Simulation summary

Calculations on the reaction N-H* + MoCl5 → N-MoCl4* + HCl on amorphous Si3N4 with 4.3 NH2 and 4.3 NH per nm² (1.16 nm² cell) with r²SCAN+rVV10 (remark: its edge-sharing tetrahedra may be unusually reactive; one patch of a glass that a learned potential made; the slab has a lower form) yield a length of the new Mo-N bond in the product of 1.90 Å.